Calculated properties

Measurements on BN (cubic, F-43m) find an electron affinity of -0.3 eV. rev-vdW-DF2 predicts that a two-dimensional (2D) nanosheet of BN in P-6m2 (1 layer) has an electron affinity of 1.68 eV.